{"formula": "Sr₂MgIr₄Sb₃", "sg": "P-4m2", "xc": "DFT-r2SCAN", "real permittivity ε′ at 633 nm": 1.3, "ε_2 at 633 nm": 16}
{"formula": "CsKMgF₄", "sg": "I4mm", "xc": "DFT-r2SCAN", "calculated E_g [eV]": 6.78}
{"formula": "Ca4Al3CrSiBO14", "sg": "P1", "xc": "r2SCAN+U", "site-averaged Cr spin moment (incl. induced contributions) [Bohr magnetons]": 2}
{"formula": "Si2Te3", "sg": "P-31m", "xc": "r2SCAN+rVV10", "avg. Bader vol. (Si) [Å^3]": 16.7, "avg. Bader vol. (Te) [Å^3]": 36.0}
{"formula": "KCdTiCl₆", "sg": "C2/c", "xc": "r2SCAN+U+rVV10 shifted to the HSE06 gap", "energy at which direct absorption first reaches 1 per micrometre [eV]": 2.87, "calculated absorption onset energy minus bandgap [eV]": 0.03, "energy at which direct absorption first reaches 10 per micrometre [eV]": 4.81, "α_dir(589 nm) [per μm]": 0.00, "maximum theoretical PV efficiency for a 0.5-micrometer-thick absorber (direct absorption only) [%]": 1.5}
{"formula": "Pd₄P", "sg": "I4₁/a", "xc": "DFT-r2SCAN", "(ρλ)_max (worst transport axis) [×10⁻¹⁶ Ω m²]": 18.9}
{"formula": "YSiO₂N", "sg": "Cmcm", "xc": "DFT-r2SCAN", "formation enthalpy [eV per atom]": -2.88}
{"formula": "Pd2Cu2AgAu2", "sg": "C2/m", "xc": "DFT-r2SCAN", "nearest-neighbour Cu–Cu distance [Å]": 2.62, "shortest Cu–Au distance [Å]": 2.64, "shortest Pd–Cu distance [Å]": 2.68, "shortest Cu–Ag distance [Å]": 2.72}